r2SCAN gives In2AsP(001) contacted by Cu an interface energy E_int of 0.916 J/m². r²SCAN+rVV10 gives LaGa2(0001) (P6/mmm) on top of YVO4(100) (I41/amd) a minimum atom–atom distance between film and substrate of 2.47 Å and an interfacial dipole energy of -1.16 eV. r²SCAN+rVV10 gives P-3m1 ZrS2(0001) on P63/mmc MoSe2(0001), fit 2 a work of separation (WoS) of 0.281 J/m², a minimum atom–atom distance between film and substrate of 3.38 Å and an interfacial dipole energy of 0.217 eV. r²SCAN+rVV10 with HSE06 band edges predicts that a film of ThS2(001) (Pnma) on CdSe(10-10) (P63mc) has an E_v(ThS2) - E_v(CdSe) of 0.500 eV and an E_c(ThS2) - E_c(CdSe) of 0.690 eV. r²SCAN+rVV10 predicts that FeCo(110) (Pm-3m) on top of Bi4Si3O12(110) (I-43d) (remark: this method failed a lab check: work of separation) has a work of separation (WoS) of 1.39 J/m². r²SCAN+rVV10 predicts that NbIr3(110) (Pm-3m) on top of Ca3SiO(100) (Pnma) has a minimum atom–atom distance between film and substrate of 2.35 Å and an interfacial dipole energy of 2.94 eV. r²SCAN with HSE06 band edges gives AuGa2 on ZnSe(110) (remark: this method failed a lab check: a barrier's change between two contacts on one III–V crystal; this method failed a lab check: a barrier's change between two nitrides or other such compounds on Si or Ge) an electron barrier height of 0.747 eV and a hole barrier height of 1.54 eV. HSE06 + SOC predicts that the Ga0.375Al0.625As/Ge heterojunction grown on Ge(110) (remark: this method failed a lab check: barrier for electrons) has an E_c(Ge) - E_c(Ga0.375Al0.625As) of -0.239 eV. r²SCAN+rVV10 with HSE06 band edges predicts that the V3B2(100) (P4/mbm)/CaSc2O4(100) (Pnma) interface (remark: this method failed a lab check: a barrier's change between two metals on one substrate) has an electron barrier height of 1.31 eV and a hole barrier height of 3.88 eV. r²SCAN with hybrid band edges gives the a-Al2O3/GaN interface (remark: a learned potential made the glass; this method failed a lab check: barrier for electrons) an E_c(Al2O3) - E_c(GaN) of 2.53 eV. As measured, the interface of GaN with Al2O3 has a conduction band offset of 2.1 eV (Al2O3's edge is the higher, ALD film, C-V). r2SCAN predicts that amorphous SiO2/HfO2 with a mixed-oxide dipole layer (75% La, 25% Sc) (remark: a learned potential made the glass) has a Vth change of -0.598 V, an added thickness of 2.75 Å and a relative energy per cation (crystalline oxide = 0) of -0.366 eV. r²SCAN with HSE06 band edges predicts that GaP(110) contacted by Pd2Si (remark: this method failed a lab check: a barrier's change between two contacts on one III–V crystal; this method failed a lab check: a barrier's change between two nitrides or other such compounds on Si or Ge) has an electron barrier height of 1.29 eV and a hole barrier height of 0.944 eV.